Calculated properties

According to PBE0-D3(BJ)//ωB97X-D3(BJ), gaseous W(OMe) (name: methoxotungsten) (remark: not checked against measurements; a ground state's spin is unsure) has a vertical IE of 6.87 eV, an AIE of 6.81 eV, a VEA of 0.67 eV and an EA (adiabatic) of 0.83 eV. According to ωB97M-V//ωB97X-D3(BJ), gaseous Ni(CO)3(PMe3) (name: tricarbonyl(trimethylphosphine)nickel) (remark: not checked against measurements; the double hybrid and the other functionals disagree) has a vertical IE of 7.35 eV and an AIE of 6.81 eV. At the r2SCAN-D4//ωB97X-D3(BJ) level, gaseous BCl (name: boron monochloride) (remark: this method's mean absolute error is over its lab check's limit) shows a vertical IE of 9.75 eV. At the r2SCAN-D4//ωB97X-D3(BJ) level, gaseous Me2NNH2 (name: 1,1-dimethylhydrazine) (remark: this method's mean absolute error is over its lab check's limit) shows a vertical IE of 8.54 eV.